Simulation summary

Calculations on trigonal YCu$_2$As$_2$ in P$\bar{3}$m1, no. 164 with r²SCAN yield a ρ of 6.54 g/cc, a ΔE vs. competing phases of 27 meV atom⁻¹, a cohesive energy of 4.25 eV per atom and a total DOS at the Fermi energy of 0.43 per eV per atom. In experiments on NiCo2O4 (spinel, Fd-3m), the density is 6.015 g/cm³ (X-ray density). With PBE, we obtain for inverse spinel NiCo$_2$O$_4$ in Imma, no. 74 a ρ of 5.98 g/cc, a ΔE vs. competing phases of 163 meV atom⁻¹, a cohesive energy of 4.72 eV per atom and a total DOS at the Fermi energy of 0.34 per eV per atom. With r2SCAN+rVV10, we obtain for orthorhombic LaScMoO$_6$ in P2$_1$2$_1$2, no. 18 a ρ of 5.35 g/cc, a ΔE vs. competing phases of 33 meV atom⁻¹ and a cohesive energy of 6.68 eV per atom. Calculations on NaV2HSe2 in Amm2 with r2SCAN+rVV10 yield a ρ of 4.43 g/cc, a ΔE vs. competing phases of 13 meV atom⁻¹ and a cohesive energy of 4.03 eV per atom.